First-principles data

* Ag₂₅Ge₂ (Immm, No. 71), near configuration: OFR2 (remark: doubtful) electronic density of states near the Fermi level (within about 0.4 eV) 0.240 states/eV per atom
* Pd4Ag5 (C2/m), In substituting for Pd (next to 8 Ag and 4 Pd), 1 in 16: DFT (r2SCAN) electronic density of states near the Fermi level (within about 0.4 eV) 0.327 states/eV per atom